Simulation summary

An O atom (bonded to 1 In, 1 Ga and 1 Zn; to 1 In, 1 Ga and 2 Zn without the defect; 2.76 Å from the defect) at an O vacancy (charge 0; the missing O was bonded to 3 In and 1 Ga; nearest metals In at 1.5 Å, In at 2.1 Å, In at 2.4 Å, Ga at 2.8 Å and In at 3.7 Å) in amorphous InGaZnO<sub>4</sub> generated with a cooling rate of 270 K/ps was studied in r2SCAN (remark: such values missed their lab check; a learned potential made the glass; the sign means little, as η is near 1), where its C_Q (e²qQ/h) of ¹⁷O equals 3.10 MHz and its asymmetry parameter η of the electric field gradient tensor equals 0.93.
An O atom (bonded to 2 Ga and 1 Zn; 3.25 Å from the defect) at an O vacancy (charge +2; the missing O was bonded to 1 In, 1 Ga and 2 Zn; nearest metals Zn at 1.7 Å, Zn at 2.1 Å, Ga at 2.3 Å, In at 2.7 Å and Zn at 3.1 Å) in amorphous In-Ga-Zn-O (In:Ga:Zn = 1:1:4) was studied in r2SCAN (remark: such values missed their lab check; a learned potential made the glass), where its C_Q (e²qQ/h) of ¹⁷O equals 5.41 MHz and its asymmetry parameter η of the electric field gradient tensor equals 0.54.
Within r2SCAN, an O atom (bonded to 3 In; 3.69 Å from the defect) at an O vacancy (charge +2; the missing O was bonded to 4 In; nearest metals In at 2.4 Å, Ga at 2.4 Å, In at 2.6 Å, In at 2.7 Å and In at 2.7 Å) in amorphous In-Ga-Zn-O (In:Ga:Zn = 3:1:1) (remark: such values missed their lab check; a learned potential made the glass; the structure isn't a minimum in HSE06) is found to have a C_Q (e²qQ/h) of ¹⁷O of 5.65 MHz and an asymmetry parameter η of the electric field gradient tensor of 0.74.
Within LAK on r2SCAN geometries, an O atom (bonded to 1 In and 2 Ga; 3.70 Å from the defect) at interstitial H (charge +1; as a hydroxyl; nearest metals In at 2.7 Å, In at 2.7 Å, In at 2.9 Å, Ga at 2.9 Å and In at 3.0 Å) in amorphous ternary oxide containing indium and gallium in a mole ratio of 1 to 1 (remark: such values missed their lab check; a learned potential made the glass) is found to have a C_Q (e²qQ/h) of ¹⁷O of 5.98 MHz.
An O atom (bonded to 3 Ga; 3.17 Å from the defect) at an O vacancy holding one H (charge -1; as H on metal; the missing O was bonded to 3 Ga; nearest metals Ga at 1.7 Å, Ga at 1.9 Å, Ga at 2.3 Å, Ga at 3.4 Å and Ga at 3.6 Å) in non-crystalline Ga<sub>2</sub>O<sub>3</sub> was studied in r2SCAN (remark: such values missed their lab check; a learned potential made the glass; metals trap two of the electrons, and in HSE06 such forms are almost never as stable as charge +1), where its C_Q (e²qQ/h) of ¹⁷O equals 5.50 MHz and its asymmetry parameter η of the electric field gradient tensor equals 0.40.
An O atom (neighbours Ga at 1.85 Å (which has 4 O), Ga at 1.87 Å (4 O), Zn at 2.14 Å (3 O), Zn at 2.31 Å (4 O); 2.53 Å from the defect) at an O vacancy (charge 0; the missing O was bonded to 1 Ga and 3 Zn; nearest metals Zn at 1.4 Å, Ga at 1.6 Å, Zn at 2.0 Å, Zn at 2.0 Å and Ga at 3.1 Å) in amorphous In-Ga-Zn-O (In:Ga:Zn = 1:3:2) was studied in r2SCAN (remark: such values missed their lab check; a learned potential made the glass), where its C_Q (e²qQ/h) of ¹⁷O equals 3.89 MHz and its asymmetry parameter η of the electric field gradient tensor equals 0.65.
An O atom (bonded to 1 In and 3 Zn; 3.87 Å from the defect) at an O vacancy holding two H (charge +2; as one H on metal and a hydroxyl; the missing O was bonded to 2 In and 1 Ga; nearest metals Ga at 1.7 Å, In at 2.1 Å, Zn at 3.2 Å, In at 3.3 Å and Zn at 3.4 Å) in amorphous In-Ga-Zn-O (In:Ga:Zn = 5:1:6) was studied in LAK on r2SCAN geometries (remark: such values missed their lab check; a learned potential made the glass), where its C_Q (e²qQ/h) of ¹⁷O equals 2.98 MHz.
An O atom (bonded to 3 In and 1 Zn at 2.00 to 2.44 Å) in amorphous In-Ga-Zn-O (In:Ga:Zn = 2:1:1) (pristine, quenched model 4) was studied in LAK on r2SCAN geometries (remark: such values missed their lab check; a learned potential made the glass), where its C_Q (e²qQ/h) of ¹⁷O equals -2.43 MHz.